Calculated properties

## FePb (space group Cmmm)
AM05 results
DOS within ~0.4 eV of E_F: 0.845 states/eV per atom
spin polarization around the Fermi energy: -36.60 %
maximum site-projected spin moment: 2.455 μB

## Cr-Pt-Pd compound CrPt4Pd (space group Pmmm, No. 47)
r2SCAN+rVV10 results
DOS within ~0.4 eV of E_F: 1.118 states/eV per atom
spin polarization around the Fermi energy: 36.03 %
maximum site-projected spin moment: 2.973 μB

## Ir-Pt-Rh-Al compound Ir2PtRhAl2 (space group P4mm, No. 99)
DFT (LDA) results
remark: doubtful
DOS within ~0.4 eV of E_F: 0.789 states/eV per atom

## Mo2Pt2Se7Te (space group P3m1, No. 156), in the Zr2Pt2Se7Te lattice
PBEsol+SOC results
DOS within ~0.4 eV of E_F: 0.679 states/eV per atom
maximum site-projected spin moment: 0.000 μB

## Mg-Rh compound Mg2Rh (space group C2/m, No. 12)
DFT (LDA) results
DOS within ~0.4 eV of E_F: 0.326 states/eV per atom

## Mg-Lu-In compound Mg2Lu3In (space group P-3m1, No. 164)
DFT-PBEsol results
DOS within ~0.4 eV of E_F: 0.778 states/eV per atom
Hill-averaged shear modulus G_H: 29.94 GPa
Hill Young's modulus E_H: 76.05 GPa
second-order elastic constant C11: 117.8 GPa
second-order elastic constant C12: 33.08 GPa
second-order elastic constant C13: 15.26 GPa

## Hf2ZrSnSe6S2 (space group C2, No. 5)
vdW-DF results
DOS within ~0.4 eV of E_F: 0.204 states/eV per atom

## AsS (space group C2/m, No. 12)
OFR2 results
DOS within ~0.4 eV of E_F: 0.104 states/eV per atom